Calculated properties

compound & symmetry & method & result \\
\hline
HfTaB2 & P4/mmm & r2SCAN & average volume per atom 12.9 Å3/atom \\
Zr5Fe4As4 & R3m & PBE & cell parameter a 4.133 Å; c lattice constant 45.29 Å \\